First-principles data

formula  symmetry  theory  remark  elastic Debye temperature [K]
orthorhombic VPd<sub>2</sub>Au  Cmcm  SevenNet-0 (machine-learned potential)  not the ground state  251.5